First-principles data

## dissociation of adsorbed HCOOH into adsorbed HCO and adsorbed OH on Ru(0001) bearing 0.6 p-cymene molecules per nm², 1.59 nm² cell, cymene: p-cymene
r2SCAN+rVV10//rev-vdW-DF2 results
remark: the same calculation in rev-vdW-DF2 missed its lab check on clean surfaces' barriers; the clean surface's cell may differ in width
ΔΔE_TS (covered − clean, each vs. gas phase): 0.07 eV

## reaction MoO2(acac)2* + O* → MoO2(CH3C(O)CC(CH3)O)(acac)* + OH* on Mo(110) precovered with 4.6 O per nm², 1.75 nm² cell, acac: acetylacetonate
rev-vdW-DF2 results
remark: this method missed its lab check on clean surfaces' barriers; the clean surface's cell may differ in width
ΔΔE_TS (covered − clean, each vs. gas phase): 0.81 eV